Computed values

When the point defect As_Si (3-fold site) in SiSn in Ama2 (1-in-16 replacement) is calculated with r2SCAN, the electronic DOS in a window of about ±0.4 eV centered on the Fermi energy is 0.362 states/eV per atom.